Simulation summary

## NiMo$_{7}$ (P4/mmm, #123), on the lattice of TiMo7
MS0 results
average DOS within approximately ±0.2 eV of the Fermi level: 0.725 states/eV per atom

## CaCoF$_{6}$ (R-3m, #166), on the lattice of BaCoF6
DFT-PBEsol results
average DOS within approximately ±0.2 eV of the Fermi level: 0.791 states/eV per atom
near-E$_{F}$ spin polarization: -99.98 %
maximum atom-resolved spin moment: 0.748 μ_B